First-principles data

compound & space group & case & functional & result \\
\hline
ZrHf$_6$CN$_6$ & Cm & P$_\text{N}$ center (site 2 of 6), sublattice concentration 1/18 & DFT (PBEsol) & substitution energy 3.2 eV \\
Ti & P6/mmm & - & DFT (PBEsol) & density of states within about 0.4 eV of the Fermi level 1.155 states/eV per atom \\